With r2SCAN meta-GGA, we obtain for BaPt₂Sb₂ [C2/m] a width of the hyperbolic region of 0.00 eV and a mean ε2 over 800–2500 nm (interband only, no Drude term) of 27.